Computed values

Crystal & Symmetry & Case & Theory & Result \\
\hline
ordered InP0.5Sb0.5 & P3m1 & - & RPBE & lowest zone-centre optic mode frequency (negative when imaginary) 38.84 cm-1 \\
Mg2HfSiO6 & Cc & - & DFT (PBEsol) & average electron effective mass 0.44 m_e \\
AlB2-type VB2 & - & - & DFT (PBEsol) & average DOS within approximately ±0.2 eV of the Fermi level 0.391 states/eV per atom; average electron speed at the Fermi level 5.065 10⁵ m/s \\
La2RuAlO6 & I4/m & biaxially strained by +1.5% in the (001) plane & DFT (PBEsol) & average DOS within approximately ±0.2 eV of the Fermi level 0.413 states/eV per atom; spin polarization near the Fermi level -83.23 %; largest local spin magnetic moment μ_spin 0.707 μ_B; strain energy Es 5.063 meV/atom; average in-plane stress (tensile positive) 4.728 GPa \\